Computed values

1. Si: silicon with 4 Si added, in charge state +2, structure aa3b36: PBEsol E − E_start -0.55 eV
2. BN: monolayer hexagonal BN with 2 B removed, structure a47e07: PBEsol E − E_start 0.16 eV
3. SiO2: α-quartz with 1 B and 2 N added, and 1 O and 1 Si removed, structure e52550: PBEsol E − E_start -1.61 eV
4. HfO2: polar orthorhombic HfO2 with 1 Si added, and 1 Hf and 2 O removed, in charge state +2, structure cfdceb: DFT-r2SCAN E − E_start -0.87 eV